Calculated properties

a shorted FeCAP made of (001)-oriented Pca21 Hf0.5Zr0.5O2 and (111)-oriented, titanium-terminated TiN electrodes (8 cation planes thick, ordered alloy, rock-salt TiN strained to fit the film, single domain, polarization counted from cubic fluorite, with Al in place of all the outermost cations and 1/2 O removed for each outermost cation at its top interface, polarized away from the top interface, planes counted from the interface that the polarization points away from) was studied in r2SCAN+rVV10 (remark: not checked against measurements; the film became distorted at an interface), where its Fermi-level density of states of cation layer 7 equals 0.044 per eV per cation and its Fermi-level density of states of cation layer 8 equals 0.30 per eV per cation.